## CH3CH2CH3/ScSi(010) (Sc/Si-terminated, axis convention c < a < b)
rev-vdW-DF2 results
remark: the program warned about an electronic state
adsorption zero-point energy difference, adsorbed minus free state: 0.02 eV
net adsorbate charge (Bader partitioning of the electron density): -0.14 e
adsorption-induced work function shift Δφ for a surface area of 1.16 nm² per adsorbate: -0.39 eV
maximum harmonic vibrational wavenumber of the adsorbate: 3001 cm⁻¹

## amorphous In-Ga-Zn oxide (In:Ga:Zn = 3:1:1), O atom (bonded to 1 In, 1 Ga and 1 Zn; 2.98 Å from the defect) at an O vacancy holding two H (charge +2; as one H on metal and a hydroxyl; the missing O was bonded to 3 In; nearest metals In at 1.8 Å, In at 2.5 Å, In at 2.7 Å, Zn at 3.3 Å and In at 3.5 Å)
HSE06 on r2SCAN geometries results
remark: such values missed their lab check; a learned potential made the glass
¹⁷O NMR quadrupolar coupling parameter C_Q: 3.33 MHz

## reaction Ir(MeCp)(chd)* → Ir(MeCp)* + chd* on Ir(111), chd: 1,3-cyclohexadiene
rev-vdW-DF2 results
remark: this method puts whole depositions too far uphill
energy change of the surface reaction, each species adsorbed on its own: -3.13 eV

## amorphous indium gallium zinc oxide with an atomic ratio of In:Ga:Zn = 1:4:1, Ga atom (neighbours O at 1.86, 1.86, 1.86 and 2.02 Å; nearest metal Zn at 2.75 Å; 1.96 Å from the defect) at an O vacancy (charge +1; the missing O was bonded to 3 Ga and 1 Zn; nearest metals Ga at 1.7 Å, Ga at 2.0 Å, Ga at 2.4 Å, Zn at 2.6 Å and Ga at 3.6 Å)
HSE06 on r2SCAN geometries results
remark: not checked against measurements; a learned potential made the glass; this method's Ga and In couplings were 30 to 70% too small in two measured radicals; the isotropic part lacks core polarization; this form is never the stable one in HSE06
A_iso(⁶⁹Ga): 290 MHz
smallest-magnitude ⁶⁹Ga A-tensor principal value: 267 MHz
principal ⁶⁹Ga HFCC (middle in magnitude): 270 MHz
⁶⁹Ga hyperfine principal value (largest in magnitude): 333 MHz

## MgO (magnesium oxide), Cd-on-Mg substitution
hybrid DFT (HSE06) results
remark: this charge state isn't settled
d_min(Cd–O), q = +2: 2.13 Å
Cd displacement from the ideal lattice site, charge state +2: 0.00 Å
d_min(Cd–O), q = 0: 2.22 Å
Cd displacement from the ideal lattice site, charge state 0: 0.00 Å

## Si–Tl pair (neutral atoms, isolated), lowest electronic state found, positive when Tl carries the partial positive charge
scalar-relativistic r2SCAN results
dipole moment function μ(R) at R = 0.25 Å: 0.23 D
dipole moment function μ(R) at R = 0.3 Å: 1.23 D
dipole moment function μ(R) at R = 0.35 Å: 2.72 D
dipole moment function μ(R) at R = 0.4 Å: 3.59 D
dipole moment function μ(R) at R = 0.45 Å: 3.73 D
dipole moment function μ(R) at R = 0.5 Å: 2.53 D

## F on O's site in amorphous In-Ga-Zn oxide (In:Ga:Zn = 2:2:1), at an O site originally bonded to In at 2.10 Å, In at 2.11 Å, In at 2.16 Å, In at 2.65 Å
hybrid DFT (HSE06) results
remark: a learned potential made the glass; not checked against measurements; one site in one model; includes a lasting rearrangement of the glass
(-1/+1) CTL below the CBM: -0.33 eV

## dissociative ionization of gaseous HCOOH into HOCH + O⁺ + 2 e⁻ by electron impact, parent molecule: formic acid
PBE0-D3(BJ)//ωB97X-D3(BJ) results
thermochemical threshold Eth(0 K): 21.48 eV

## diamond cubic Si (Fd-3m), Sb on Si's site next to a vacancy of Si, charge -2, spin 1/2, about D3d symmetry, nucleus: Sb with 6 Si at 2.82 to 2.83 Å, part of the defect, 2.82 Å from the atom with the most spin
DD-PBE0 on HSE06 geometries results
remark: probably depends on the cell's size; sensitive to the k-mesh; the isotropic part lacks core polarization
isotropic HFCC a_iso of antimony-121: 4605 MHz
axial hyperfine parameter b of ¹²¹Sb (A∥ = A_iso + 2b): -4.56 MHz

## dissociative ionization of gas-phase NCl2Br by electron impact to give NCl2⁺ + Br + 2e⁻
ωB97M-V//ωB97X-D3(BJ) results
remark: not checked against measurements
thermochemical threshold Eth(0 K): 10.96 eV

## sphalerite-structure Al0.83Sc0.17N:Lu (12.5 at.% of cations), no applied stress, one SQS realization with cell contents Al34Sc8Lu6N48
r2SCAN+rVV10 results
Bader charge of Al (average): 2.48 e
Bader charge of Sc (average): 1.86 e
Bader charge of Lu (average): 1.90 e
Bader charge of N (average): -2.31 e

## •Ge≡Ge3 defect near the GeO2/Ge(001) interface in model 2, 0.2 Å into the Ge from interface 2, total charge 0, reaction: Ge• + H2 → Ge-H + H
r2SCAN+rVV10 results
remark: one path at one site in one model; the released atom ends up bonded, not free; not checked against measurements
initial-state energy relative to the isolated neutral dangling bond and gas-phase H2: 0.07 eV
ETS − E(DB⁰) − E(H2, gas): 1.48 eV
formation energy of the final state from the neutral dangling bond and gas-phase H2: 0.23 eV
reaction energy from isolated reactants to isolated products: 1.61 eV

## NiAl (nickel monoaluminide) (Pm-3m, No. 221), suspended (111)-oriented film, 0.74 nm in thickness,, 9 atomic layers, Al-terminated on both sides, ordered O adlayer of 7.1 atoms/nm² on the top surface, T = 300 K, transport along [10-1]
RPBE on rescaled r2SCAN geometries results
remark: not checked against measurements
width-normalised ballistic conductance for a chemical potential shift of -0.2 eV: 5.68 G₀/nm
width-normalised ballistic conductance for a chemical potential shift of -0.1 eV: 4.71 G₀/nm
width-normalised ballistic conductance for a chemical potential shift of +0.1 eV: 6.83 G₀/nm
width-normalised ballistic conductance for a chemical potential shift of +0.2 eV: 6.04 G₀/nm

## (2×2)-O/Ru(0001) (0.25 ML, hcp hollow), F atom (bonded to 2 Ru of the surface) of reacted CF2 (split into CF (on Ru) and F (on Ru)), 0.99 nm⁻² coverage
r2SCAN on r2SCAN+rVV10 geometries results
remark: other products may be lower
Bader charge on F in the ground state: -0.62 e
QTAIM charge of F in the presence of the core hole, including the hole's charge: -0.03 e
ΔN_Bader of the adsorbate (core-hole state minus ground state, overestimates charge transfer): 0.46

## one oxygen atom introduced into the amorphous TiN structure, in one cell, at the highest saddle of the easiest endless path, with nearby atoms Ti 1.90, Ti 1.95, Ti 1.97, Ti 2.13 Å away, without zero-point energy
PBEsol on rescaled r2SCAN geometries results
remark: not checked against measurements; for H in metallic glasses such barriers are mostly above the measured ones; a learned potential made the glass
per-atom activation energy of the permeation coefficient with spin-triplet O2 gas as the reference: -1.41 eV

## D022 tantalum trialuminide (I4/mmm, No. 139)
RPBE results
unit-cell parameter a: 3.883 Å
unit-cell parameter c: 8.614 Å
observed: a = 3.84, c = 8.56 Å (DO22)

## gaseous CH3OH
ωB97X-D3(BJ) results
molecular dipole moment: 1.78 D

## gas-phase dissociative electron attachment e⁻ + MoOCl(NEt2) → MoCl(NEt2) + O⁻
ωB97M-V//ωB97X-D3(BJ) results
remark: not checked against measurements; a ground state's spin is unsure
thermochemical threshold Eth(0 K): 4.97 eV

## substitutional F at a lattice site 2.3 Å below the stepped Mo(321) surface, fluorine relaxes away from the ideal site
r2SCAN+rVV10 on rescaled rev-vdW-DF2 geometries results
remark: the same calculation in rev-vdW-DF2 missed its lab check on pure metals
substitution energy of F for Mo (F referenced to gas-phase HF minus ½ H2, Mo to solid Mo): 3.40 eV
segregation energy ΔE_seg referenced to a like site 4.0 Å beneath the surface (negative values favour this site): -0.37 eV

## pristine TiN(100), F atom (in C4F6; bonded to C; F-C 1.35 Å; one of 2 alike) of reacted octafluorocyclobutane (split into C4F6 (on Ti) and 2 × F (on Ti)), 0.86 nm⁻² coverage
RPBE ΔSCF on r2SCAN+rVV10 geometries results
remark: its lab check passed, but had no case like this; other products may be lower; a charge-transfer final state, so the main line may lie higher
binding energy Eb of the fluorine 1s level with respect to the Fermi energy after calibration to one experimental line: 688.58 eV

## loss of one H atom from adsorbed CH3C(CH3)N to the surface, forming CH3C(CH2)N* and H*, on Si-terminated TaSi2(10-12)
harmonic transition-state theory on optB88-vdW//rev-vdW-DF2 results
remark: the same calculation in rev-vdW-DF2 missed its lab check on barriers; the surface itself rearranges
300 °C reverse rate constant per site at unit coverages, log10(k/s⁻¹): 3.8

## the aqueous equilibrium [Pt(NH3)(H2O)3]²⁺ ⇌ [Pt(NH3)(OH)(H2O)2]⁺ + H⁺
DLPNO-CCSD(T)/CBS//B3LYP-D4 plus ωB97M-V/SMD solvation with no outer waters and a literature proton hydration energy results
remark: the same calculation in ωB97M-V/SMD missed its lab check; the method's mean absolute error on like measurements is 4.4 log units
pK_a at 25 °C: -0.7

## substitutional N at the O site in a-InGaZnO with In:Ga:Zn = 2:1:1, q = -1, nitride configuration, d(N–Zn) = 1.89 Å, d(N–In) = 2.09, 2.10, 2.13 Å
DFT (r2SCAN) results
remark: a learned potential made the glass
ω_max of the defect (harmonic, host fixed): 660 cm⁻¹
Bader charge on that N atom: -1.52 e

## InGaZnO4 quenched into the amorphous state at 3 K ps⁻¹, O atom (bonded to 1 In, 1 Ga and 1 Zn; 3.62 Å from the defect) at interstitial H (charge +1; as a hydroxyl; nearest metals Zn at 2.4 Å, Zn at 2.5 Å, In at 2.6 Å, Ga at 2.9 Å and In at 3.0 Å)
DFT (r2SCAN) results
remark: not checked against measurements; a learned potential made the glass; includes a lasting rearrangement of the glass; without the cell's charged background, about 0.2 eV higher per unit of positive charge; with the core hole its sign may differ
initial-state O 1s binding energy relative to the average for oxygen in the defect-free film: -0.40 eV
initial-state ΔBE(O 1s) vs. the same atom without the defect: 0.13 eV